DFT results

When Ag2CuSn (space group P-6m2) is calculated with GGA-PBE (remark: doubtful), the mean Fermi speed is 10.60 10⁵ m/s.